DFT results

At the r2SCAN+rVV10 level, a shorted capacitor of polar (Pca21) Hf0.5Zr0.5O2 (111) between Pt(111) electrodes (6 cation planes thick, ordered alloy, fcc Pt strained to fit the film, abrupt single-domain model, polarization counted from cubic fluorite, with 1/2 N added for each outermost cation at its top interface, polarized away from the top interface, at the interface that the polarization points away from) (remark: not checked against measurements; an electrode reconstructed) shows an areal density of N(film)–Pt(electrode) contacts of 4.4 per nm², a d_min(N_film–Pt_electrode) of 1.96 Å, an average contact length d_avg from nitrogen in the film to platinum in the electrode of 1.97 Å, an areal density of O(film)–Pt(electrode) contacts of 4.4 per nm², a d_min(O_film–Pt_electrode) of 2.06 Å and an average contact length d_avg from oxygen in the film to platinum in the electrode of 2.11 Å.